Compound  Space group  Method  Result
Ni2TiSi  P6_3/mmc, no. 194  r²SCAN  orbital-resolved DOS at EF for Ni 3d (eV⁻¹ per Ni atom) 0.68; orbital-resolved DOS at EF for Ti 3d (eV⁻¹ per Ti atom) 1.10; orbital-resolved DOS at EF for Si 3p (eV⁻¹ per Si atom) 0.39
Sr2Ni(SeO3)2Cl2  P2_1/c, no. 14  r²SCAN+U  formation energy per atom -1.92 eV atom⁻¹
AcThTe6  Amm2  r²SCAN+rVV10  orbital-resolved DOS at EF for Ac 6d (eV⁻¹ per Ac atom) 0.033; orbital-resolved DOS at EF for Ac 5f (eV⁻¹ per Ac atom) 0.024; orbital-resolved DOS at EF for Th 6d (eV⁻¹ per Th atom) 0.081; orbital-resolved DOS at EF for Th 5f (eV⁻¹ per Th atom) 0.15; orbital-resolved DOS at EF for Te 5s (eV⁻¹ per Te atom) 0.013; orbital-resolved DOS at EF for Te 5p (eV⁻¹ per Te atom) 0.21
Sr9Sb3N2  P-3m1, no. 164  r²SCAN+rVV10  average Bader volume per Sr atom 21.9 Å³; average Bader volume per Sb atom 58.7 Å³; average Bader volume per N atom 19.9 Å³
InTaF6  Fm-3m  r²SCAN + spin-orbit coupling  spin-orbit-induced spin splitting in the valence band 0.00 meV; spin-splitting parameter α of the valence band 0.00 eV Å; ΔSO (conduction band) 0.47 eV; spin-splitting energy ΔE (CB) 0.00 meV; spin-splitting parameter α of the conduction band 0.00 eV Å
P2Se  C2/m, no. 12  r²SCAN + spin-orbit coupling  spin-orbit-induced spin splitting in the valence band 0.00 meV; spin-splitting parameter α of the valence band 0.00 eV Å; spin-splitting energy ΔE (CB) 0.00 meV; spin-splitting parameter α of the conduction band 0.00 eV Å
CaZrSb2  R-3m, no. 166  r²SCAN+rVV10  D(EF) 0.20 per eV per atom
V4GaC3  P6_3/mmc, no. 194  r²SCAN  average Bader volume per V atom 8.4 Å³; average Bader volume per Ga atom 17.8 Å³; average Bader volume per C atom 10.4 Å³
BaYS2F  P4/mmm, no. 123  r²SCAN+rVV10  mean atomic volume 24.6 Å^3/atom
RbSc(CO3)2  C2/c, no. 15  r²SCAN  2p orbital population per O atom (occupied states) 4.8; occupied O 2p band center relative to the valence band maximum -3.10 eV
Y2SiBr2  P-3m1  r²SCAN+rVV10  mean atomic volume 28.6 Å^3/atom
InPuBr4  C2/c, no. 15  r²SCAN+U  5s orbital population per In atom (occupied states) 1.9; occupied In 5s band center relative to the valence band maximum -2.21 eV; 5p orbital population per In atom (occupied states) 0.8; 6d orbital population per Pu atom (occupied states) 1.8; 5f orbital population per Pu atom (occupied states) 5.2; occupied Pu 5f band center relative to the valence band maximum -0.99 eV
Y6Mg23Rh  Fm-3m, no. 225  r²SCAN  minimum yttrium–rhodium bond distance d_min 2.77 Å; distance between nearest magnesium atoms 2.92 Å
Ti2NbFe9  R-3m, no. 166  r²SCAN  D(EF) 0.56 per eV per atom
K2SrCeSe4  P2/m  r²SCAN+rVV10  electron effective mass me* along the b direction 9.4 m_0
C10H7F3N2O2  P21  HSE  theoretical band gap 3.86 eV